First-principles data

When interstitial H near the interface of amorphous Al2O3 on β-Ga2O3(-201) (4.3 Å into the β-Ga2O3 from interface 1, bonded to 1 O at charge +1, bonded to 2 Ga at charge -1, Fermi level at the VBM of β-Ga2O3, against H2 molecules) is calculated with HISS (remark: one site in one model; not checked against measurements), the formation energy (charge +1) is -3.74 eV and the formation energy (charge -1) is 6.47 eV. We ran rev-vdW-DF2 on cyclo-C(CH3)N(CH3)SiN(CH3) adsorbed on Ni(111) (remark: this method missed its lab check) and found that its formation energy (against CH4(g), NH3(g), SiH4(g) and H2(g)) is 2.42 eV. We ran HSE06 on interstitial hydrogen near the interface between Al2O3 and Si(001) (0.2 Å into the amorphous Al2O3 from interface 1, the upper (001) face of Si against Al2O3, bonded to 1 O at charge +1, bonded to 1 Si at charge -1, Fermi level at the VBM of Si, against H2 molecules) (remark: one site in one model; includes a wider rearrangement of the stack; not converged with the cell's size; its depth differs with its charge; not checked against measurements) and found that its formation energy (charge +1) is -0.28 eV. We ran RPBE//rev-vdW-DF2 on CH3C(CH)NCCHN on the Co/Si-terminated (110) surface of CoSi2 (remark: the same calculation in rev-vdW-DF2 missed its lab check) and found that its formation energy (against CH4(g), NH3(g) and H2(g)) is 7.81 eV. We ran RPBE//rev-vdW-DF2 on TiCpCl adsorbed on Si/Ti-terminated Ti5Si3(0001) (remark: the same calculation in rev-vdW-DF2 missed its lab check; the program warned about an electronic state) and found that its formation energy (against Ti(s), CH4(g), HCl(g) and H2(g)) is 3.26 eV. We ran optB88-vdW//rev-vdW-DF2 on CH3C(CH)CH3 on the Al/Ru-terminated (110) surface of RuAl (remark: the same calculation in rev-vdW-DF2 missed its lab check) and found that its formation energy (against CH4(g) and H2(g)) is 2.57 eV. When NH2(ads) on Mo(110) with an initial acetylacetonate coverage of 2.3 per nm² (1.75 nm² cell, acac: acetylacetonate) is calculated with RPBE//rev-vdW-DF2 (remark: the same calculation in rev-vdW-DF2 missed its lab check on clean surfaces; the layer rearranges into a lower form than its reference), the formation energy (against NH3(g) and H2(g)) is -0.43 eV. When CHCHCH adsorbed on Pt(111) is calculated with RPBE//rev-vdW-DF2 (remark: the same calculation in rev-vdW-DF2 missed its lab check), the formation energy (against CH4(g) and H2(g)) is 4.06 eV. We ran HSE06 on interstitial O near the interface of HfO2 on GaN(0001) (0.5 Å into the GaN from interface 1, the Ga face, (0001), of GaN against HfO2, bonded to 4 Ga at charge +1, bonded to 1 Ga + 1 Hf + 1 N at charge 0, Fermi level at the VBM of GaN, against O2 molecules) (remark: one site in one model; includes a wider rearrangement of the stack; the defect moves or rebonds away from this site; its depth differs with its charge; not checked against measurements) and found that its formation energy (charge +1) is -0.76 eV. When atomic H adsorbed on Ru/Si-terminated CsCl-type RuSi(110) precovered with 10.3 Si per nm² (in-plane cell area 0.97 nm²) is calculated with RPBE//rev-vdW-DF2 (remark: the same calculation in rev-vdW-DF2 missed its lab check on clean surfaces), the formation energy (against H2(g)) is -0.28 eV and the change in adsorption energy from the clean surface (positive if weaker) is -0.19 eV. We ran r2SCAN on interstitial Cl in amorphous In-Ga-O with an In/Ga atomic ratio of 1/2 (for EF at the CB minimum and ½Cl2 as the reservoir, at the position where Cl settles at charge -1 as chloride, with bond distances of 2.45 Å to Ga and of 2.84 and 2.99 Å to In) (remark: a learned potential made the glass; not checked against measurements; one site in one model; includes a lasting rearrangement of the glass) and found that its formation energy (charge -1) is -0.72 eV. When CH2CH2OH adsorbed on Ru(0001) precovered with p-cymene at 0.6 molecules per nm² (1.59 nm² cell, cymene: p-cymene) is calculated with rev-vdW-DF2 (remark: this method missed its lab check on clean surfaces), the formation energy (against CH4(g), H2O(g) and H2(g)) is 1.37 eV. When adsorbed SiH3 on CoSi(100) (mixed Co/Si termination, CH2CHCH2 precoverage 3.4 nm⁻²) (in-plane cell area 1.17 nm²) is calculated with RPBE//rev-vdW-DF2 (remark: the same calculation in rev-vdW-DF2 missed its lab check on clean surfaces; the layer rearranges into a higher form than its reference, and a lower one may exist), the formation energy (against SiH4(g) and H2(g)) is 0.15 eV and the change in adsorption energy from the clean surface (positive if weaker) is 0.80 eV. When SiH2Cl adsorbed on Si-terminated tetragonal MoSi2(112) precovered with 2.4 (CH3)3CN per nm² (1.65 nm² cell) is calculated with RPBE//rev-vdW-DF2 (remark: the same calculation in rev-vdW-DF2 missed its lab check on clean surfaces), the formation energy (against SiH4(g), HCl(g) and H2(g)) is -0.36 eV. When Zn replacing Hf near the interface of an amorphous HfO2 layer on amorphous In3GaZn2O8 (0.1 Å into the amorphous In3GaZn2O8 from interface 1, at a site bonded to 6 O, Fermi level at the VBM of amorphous In3GaZn2O8, against hcp Zn and hcp Hf) is calculated with HISS (remark: one site in one model; a hybrid's energy for a metal is a doubtful reference; not checked against measurements), the formation energy (charge 0) is 8.81 eV, the formation energy (charge -1) is 11.19 eV and the formation energy (charge -2) is 12.63 eV. When Ga-vacancy defect near the interface of a pseudomorphically strained Al0.5Ga0.5N epilayer on GaN(0001) (6.2 Å into GaN from interface 1, Ga-face (0001) GaN against Al0.5Ga0.5N, site bonded to 4 N, EF at the GaN VBM, μ_Ga from α-Ga) is calculated with HSE06 (remark: one site in one model; a broken-symmetry spin state; a hybrid's energy for a metal is a doubtful reference; not checked against measurements), the formation energy (charge +1) is 7.15 eV.